compound & symmetry & method & result \\
\hline
PdCu$_2$Au$_2$Zn$_2$ & C2/m & r²SCAN & interband ε$_2$ at 3 eV 8.0; interband ε$_2$ at 5 eV 5.2 \\
YPu3O8 & R-3m & r²SCAN+U & interband ε$_2$ at 0.5 eV 0.15; interband ε$_2$ at 0.75 eV 2.1; interband ε$_2$ at 1 eV 3.7; interband ε$_2$ at 1.25 eV 3.0; interband ε$_2$ at 1.5 eV 2.4; interband ε$_2$ at 2 eV 1.7 \\
SrPd2SbAs & P4/nmm & r²SCAN & interband ε$_2$ at 3 eV 4.3; interband ε$_2$ at 5 eV 6.9 \\
Ni$_3$CuGe$_2$ & Imma & r²SCAN & interband ε$_2$ at 0.5 eV 76; interband ε$_2$ at 0.75 eV 29; interband ε$_2$ at 1 eV 19; interband ε$_2$ at 1.25 eV 18; interband ε$_2$ at 1.5 eV 18; interband ε$_2$ at 2 eV 16 \\